At the GGA-PBEsol level, tetragonal AgZnAsS₄ [No. 82] shows an ε(0) of 11.3.
According to N12, NaGeP [R3m] has an ε(0) of 13.9.
At the GGA-PBEsol level, CsRb3Se2 [P-4m2] shows an ε(0) of 6.4.
At the GGA-PBEsol level, rhombohedral Ca₂BN₂H [No. 166] shows an ε(0) of 10.2.
According to GGA-PBEsol, tetragonal Cd₂Zn₃Te₅ [No. 119] (remark: doubtful) has an ε(0) of 11.8.
At the GGA-PBEsol level, hexagonal CsNaLa₂O₄ [No. 187] shows an ε(0) of 21.8.
At the GAM level, tetragonal Na₂TlNbO₄ [No. 121] (-3% biaxial strain in the (001) plane, other dimensions held) shows an ε(0) of 16.8.
According to r²SCAN, monoclinic CsNaCdO₂ [No. 12] has an ε(0) of 11.6.
According to r²SCAN, orthorhombic LaScO3 [Pnma] (+1.6% biaxial strain in the (001) plane) has an ε(0) of 31.6. Measurements on unstrained LaScO3 (Pnma) find a static permittivity of 30 (298 K).
At the GGA-PBEsol level, rhombohedral Al₃GaS₃Se₃ [No. 146] (remark: doubtful) shows an ε(0) of 19.4.
At the r²SCAN level, triclinic RbAuS₂O₈ [No. 2] shows an ε(0) of 6.1.
According to GGA-PBEsol, brownmillerite Sr₂In₂O₅ (+2% uniaxial strain along [001]) (remark: doubtful) has an ε(0) of 14.1.
According to r²SCAN, orthorhombic CaSnO₃ (calcium metastannate) [No. 63] has an ε(0) of 12.5. When CaSnO3 (Pnma) is measured, the static permittivity is 14 (ceramic).
According to r²SCAN, rhombohedral LaAuO₂ [No. 166] has an ε(0) of 12.9.
At the r²SCAN level, orthorhombic Na₂PbCl₄ [No. 65] shows an ε(0) of 9.1.
At the GGA-PBEsol level, triclinic Cd₂MgZn₃Te₆ [No. 1] (remark: doubtful) shows an ε(0) of 11.0.